Calculated properties

rock salt GaN with Er on 33.3% of the cation sites, stress-free, one quasi-random Ga32Er16N48 cell by r2SCAN+rVV10 → effective coordination number of Ga 4.4, mean bond length of Ga 2.059 Å, effective coordination number of Er 5.6, mean bond length of Er 2.336 Å, effective coordination number of N 4.4, mean bond length of N 2.126 Å
h-BN-like GaN with 16.7% B substitution on the cation sublattice, layers constrained to be planar, pinned to the wurtzite polymorph's (0001) surface mesh, biaxial in-plane strain of +1%, cation disorder from a single Ga₄₀B₈N₄₈ SQS by r2SCAN+rVV10 → effective coordination number of Ga 3.3, mean bond length of Ga 1.885 Å, effective coordination number of B 2.9, mean bond length of B 1.496 Å, effective coordination number of N 2.5, mean bond length of N 1.725 Å
tetragonal (P42/nmc) Hf0.5Zr0.5O2 with Ga on 6.25% of the cation sites and Ta on 6.25% of the cation sites, stress-free, one quasi-random Hf14Zr14Ga2Ta2O64 cell by r2SCAN+rVV10 (remark: the tetragonal cell is distorted, and is tetragonal only on average) → effective coordination number of Ga 4.0, mean bond length of Ga 1.877 Å, effective coordination number of Hf 6.3, mean bond length of Hf 2.122 Å, effective coordination number of Zr 6.4, mean bond length of Zr 2.135 Å
h-BN-like GaN with 4.17% B substitution on the cation sublattice, layers constrained to be planar, pinned to the wurtzite polymorph's (0001) surface mesh, biaxial in-plane strain of 0%, cation disorder from a single Ga₄₆B₂N₄₈ SQS by r2SCAN+rVV10 → effective coordination number of Ga 3.1, mean bond length of Ga 1.849 Å, effective coordination number of B 3.0, mean bond length of B 1.482 Å, effective coordination number of N 2.9, mean bond length of N 1.806 Å
vacancy-compensated Ga-doped Pca2₁ Hf₀.₅Zr₀.₅O₂, Ga on 6.25% of cation sites and vacancies on 1.56% of O sites, (001) thin film under -1% biaxial strain, one quasirandom Hf₁₅Zr₁₅Ga₂O₆₃ supercell by r2SCAN+rVV10 → effective coordination number of Ga 5.1, mean bond length of Ga 1.968 Å, effective coordination number of Hf 6.7, mean bond length of Hf 2.122 Å, effective coordination number of Zr 6.6, mean bond length of Zr 2.130 Å
rock salt GaN with Li on 8.33% of the cation sites and Nb on 8.33% of the cation sites, stress-free, one quasi-random Ga40Li4Nb4N48 cell by r2SCAN+rVV10 → effective coordination number of Ga 5.8, mean bond length of Ga 2.101 Å, effective coordination number of Nb 5.4, mean bond length of Nb 2.071 Å, effective coordination number of Li 5.9, mean bond length of Li 2.216 Å
Zn+Hf co-substituted rocksalt GaN (cation-site fractions: 4.17% Zn, 4.17% Hf), no applied stress, one SQS realization with cell contents Ga₄₄Zn₂Hf₂N₄₈ by r2SCAN+rVV10 → effective coordination number of Ga 5.9, mean bond length of Ga 2.108 Å, effective coordination number of Hf 6.0, mean bond length of Hf 2.169 Å, effective coordination number of Zn 6.0, mean bond length of Zn 2.194 Å
La-substituted wurtzite GaN (33.3% cation-site substitution), (0001) thin film under -3% biaxial strain, one quasirandom Ga₃₂La₁₆N₄₈ supercell by r2SCAN+rVV10 → effective coordination number of Ga 3.8, mean bond length of Ga 1.957 Å, effective coordination number of La 4.1, mean bond length of La 2.381 Å, effective coordination number of N 3.1, mean bond length of N 1.995 Å
antipolar Pbca polymorph of ZrO₂ containing 3.12% gallium in its cation sublattice and 1.56% fluorine in its anion sublattice, no applied stress, one SQS realization with cell contents Zr₃₁GaO₆₃F by r2SCAN+rVV10 → effective coordination number of Ga 5.2, mean bond length of Ga 2.014 Å, effective coordination number of Zr 6.8, mean bond length of Zr 2.148 Å, effective coordination number of O 3.4, mean bond length of O 2.142 Å
wurtzite GaN co-doped with Mg (6.25% of cation sites) and W (2.08% of cation sites), no applied stress, one SQS realization with cell contents Ga₄₄Mg₃WN₄₈ by r2SCAN+rVV10 → effective coordination number of Ga 3.9, mean bond length of Ga 1.944 Å, effective coordination number of Mg 3.9, mean bond length of Mg 2.037 Å, effective coordination number of W 4.0, mean bond length of W 1.875 Å
wurtzite GaN with Zn on 6.25% of the cation sites and Mo on 2.08% of the cation sites, stress-free, one quasi-random Ga44Zn3MoN48 cell by r2SCAN+rVV10 → effective coordination number of Ga 4.0, mean bond length of Ga 1.943 Å, effective coordination number of Zn 3.9, mean bond length of Zn 2.013 Å, effective coordination number of Mo 4.0, mean bond length of Mo 1.872 Å
wurtzite GaN with Sc on 25% of the cation sites, (0001) film at +3% biaxial strain, one quasi-random Ga36Sc12N48 cell by r2SCAN+rVV10 → effective coordination number of Ga 4.0, mean bond length of Ga 1.979 Å, effective coordination number of Sc 4.0, mean bond length of Sc 2.107 Å, effective coordination number of N 3.9, mean bond length of N 2.004 Å
h-BN-like GaN with 50% Sc substitution on the cation sublattice, layers constrained to be planar, pinned to the wurtzite polymorph's (0001) surface mesh, biaxial in-plane strain of -2%, cation disorder from a single Ga₂₄Sc₂₄N₄₈ SQS by r2SCAN+rVV10 → effective coordination number of Ga 3.1, mean bond length of Ga 1.857 Å, effective coordination number of Sc 3.9, mean bond length of Sc 2.034 Å, effective coordination number of N 3.3, mean bond length of N 1.929 Å
layered hexagonal GaN with Ge donors on 18.8% of the cation sublattice and compensating metal-site vacancies on 6.25% of it, flat layers imposed, no applied stress, one SQS realization with cell contents Ga₃₆Ge₉N₄₈ by r2SCAN+rVV10 → effective coordination number of Ga 3.6, mean bond length of Ga 1.935 Å, effective coordination number of Ge 3.8, mean bond length of Ge 1.874 Å, effective coordination number of N 3.5, mean bond length of N 1.923 Å
rock salt Ga0.75Sc0.25N with Y on 12.5% of the cation sites, stress-free, one quasi-random Ga30Sc12Y6N48 cell by r2SCAN+rVV10 → effective coordination number of Ga 5.2, mean bond length of Ga 2.110 Å, effective coordination number of Sc 5.8, mean bond length of Sc 2.213 Å, effective coordination number of Y 5.8, mean bond length of Y 2.317 Å
layered hexagonal (held flat) Ga0.75Sc0.25N with compensating vacancies on 4.17% of the cation sites and compensating vacancies on 4.17% of the N sites, no applied stress, one SQS realization with cell contents Ga₃₄Sc₁₂N₄₆ by r2SCAN+rVV10 → effective coordination number of Ga 3.9, mean bond length of Ga 1.974 Å, effective coordination number of Sc 4.2, mean bond length of Sc 2.128 Å, effective coordination number of N 3.9, mean bond length of N 2.007 Å